Σ19 (532)[-111] symmetric tilt grain boundary in diamond-cubic Si | r2SCAN (remark: not checked against measurements) | interfacial energy of the grain boundary: 0.885 J/m² | grain-boundary free volume per unit area: 0.13 angstrom